transition-state theory on r2SCAN+rVV10 predicts that the reaction Ru(tmm)(CO)3 → Ru(tmm)(CO)2* + CO (Ru(tmm)(CO)3 = tricarbonyl(trimethylenemethane)ruthenium) at a full inhibitor layer of trimethoxy(propyl)silane (bound by Si(nPr)(OMe)3 + H* → SiC5H13O2* + CH4O; 2.8 per nm²), less one molecule per cell, on amorphous SiO2 with 4.1 OH per nm² (1.45 nm² cell, gas at 10 Pa) (remark: not checked against measurements; an unconfirmed saddle; one patch of a glass that a learned potential made; the slab has a lower form; with estimated vibrations) has an activation energy for reaction out of the adsorbed state from the Arrhenius equation at 250 °C of 1.81 eV, a log10 of the prefactor of the reaction from the adsorbed state in s⁻¹ at 250 °C of 11.9, a log10[k(250 °C)/s⁻¹] for the adsorbed precursor state reacting of -5.5, a log10 of the reverse rate constant in s⁻¹ at 250 °C of 9.6 and a log10 of the probability of reaction per gas-surface collision at 250 °C of -16.1.
transition-state theory on optB88-vdW//r2SCAN+rVV10 predicts that the reaction N-H* + Ru(EtCp)2 → N-Ru(EtCp)* + EtCpH (Ru(EtCp)2 = bis(ethylcyclopentadienyl)ruthenium) at a full inhibitor layer of dichlorodimethylsilane (bound by SiMe2Cl2 + H* → SiC2H6Cl* + HCl; 2.6 per nm²), less one molecule per cell, on amorphous Si3N4, surface groups: 4.3 NH2/nm² + 4.3 NH/nm² (1.16 nm² cell, gas at 10 Pa) (remark: not checked against measurements; its edge-sharing tetrahedra may be unusually reactive; one patch of a glass that a learned potential made; the slab has a lower form; with estimated vibrations) has an activation energy for reaction out of the adsorbed state from the Arrhenius equation at 250 °C of 2.53 eV, a log10[k(250 °C)/s⁻¹] for the adsorbed precursor state reacting of -11.5, a log10 of the reverse rate constant in s⁻¹ at 250 °C of 4.1, an Ea,des of the gaseous product at 250 °C (Arrhenius) of 1.10 eV, a log10 of the desorption rate constant of the gaseous product in s⁻¹ at 250 °C of 7.8 and a log10 of the probability of reaction per gas-surface collision at 250 °C of -19.8.
transition-state theory on r2SCAN+rVV10 gives the reaction [C4H3S]* + Ru(tmm)(CO)3 → [C4H3S]Ru(tmm)(CO)2* + CO (Ru(tmm)(CO)3 = tricarbonyl(trimethylenemethane)ruthenium) at a full inhibitor layer of thiophene (bound by thiophene → C4H3S* + ½ H2; 3.9 per nm²), less one molecule per cell, on clean TiN(100) (1.78 nm² cell, gas at 10 Pa) (remark: not checked against measurements; an unconfirmed saddle; with estimated vibrations) an activation energy for reaction out of the adsorbed state from the Arrhenius equation at 250 °C of 2.17 eV, a log10 of the prefactor of the reaction from the adsorbed state in s⁻¹ at 250 °C of 13.1, a log10[k(250 °C)/s⁻¹] for the adsorbed precursor state reacting of -7.8 and a log10 of the probability of reaction per gas-surface collision at 250 °C of -13.5.
transition-state theory on r2SCAN+rVV10 gives the reaction MoO2Cl2 → MoO2Cl* + Cl* on clean Cu(111) surface (0.88 nm² cell, gas at 10 Pa) (remark: this method missed its lab check on sticking probabilities) an activation energy for reaction out of the adsorbed state from the Arrhenius equation at 250 °C of 0.08 eV, a log10 of the prefactor of the reaction from the adsorbed state in s⁻¹ at 250 °C of 12.2, a log10[k(250 °C)/s⁻¹] for the adsorbed precursor state reacting of 11.4, a log10 of the reverse rate constant in s⁻¹ at 250 °C of 7.2 and a log10 of the forward turnover frequency in s⁻¹ at 250 °C, neglecting the reverse reaction of 4.2.